Computed values

formula; symmetry; system; functional; cleavage energy [J/m²]
monoclinic NbOBrI; C2, no. 5; ultrathin sheet, 2 layers; MACE-MPA-0+D3(BJ) (machine-learned potential); 0.26